At the r²SCAN+rVV10 level, SrZr(BO3)2 [R-3] shows a mass density of 4.06 g cm⁻³, a formation energy with respect to competing phases of 13 meV atom⁻¹ and an atomization energy per atom of 6.97 eV per atom.
According to DFT (r2SCAN), CaO2 (calcium dioxide) [#15] has a magnetic moment of 0.00 μ_B/atom.
At the DFT (r2SCAN) level, a neutral scandium vacancy defect (Vac_Sc) in AgSc5S8 [#12] shows a ΔM_tot per vacancy of 0.00 μ_B.
According to DFT-PBEsol, HfTiC2 [R-3m] has a mean atomic volume of 11.1 A^3/atom.
At the r²SCAN+U level, GaV3O9 [#15] shows a calculated min. direct gap of 2.90 eV and a calculated SOC-corrected band gap of 2.85 eV.
At the r²SCAN0 level, Ba8ScZr7O24 [#221] shows a mean atomic volume of 14.6 A^3/atom.
According to DFT (r2SCAN), the (211) facet of Pb2ZrTiO6 (lead zirconate titanate 50/50) [#99] has a surface energy of 0.96 J/m^2.
According to hybrid DFT (HSE06), Li2ZnF4 [#12] has a calculated bandgap of 7.63 eV.
At the r²SCAN+rVV10 level, Ca3PtSn3 [C2/m] shows a shear elastic modulus of 32 GPa and a Young modulus of 80 GPa.
At the RPBE level, the (11-23) facet of CuSiAsTe [#160] (remark: perhaps lowered by a distortion) shows a surface energy of 0.17 J/m^2.
According to DFT (r2SCAN), RbTl3O5 [Pnma] has a mean atomic volume of 16.9 A^3/atom.
At the DFT (r2SCAN) level, Nd4Mg3Co2 [#10] shows a mean atomic volume of 26.0 A^3/atom.
At the DFT (r2SCAN) level, Ti3Sn7O20 [#65] shows a r2SCAN electronic dielectric constant of 4.76.
At the r²SCANh level, YBi7Cd16Sb8O48 [#146] shows an E_f of -1.47 eV per atom.
According to PBEsol+U+V, ZnVO3 [#15] (element: V) has a mean linear-response U of 6.54 eV, an average metal–ligand intersite Hubbard V from linear response of 1.21 eV and a fraction of d character at the top of the valence band in PBEsol+U+V of 23 %.
According to DFT-PBEsol, W2CuAl5 [#115] has a shear elastic modulus of 110 GPa and a Young modulus of 271 GPa.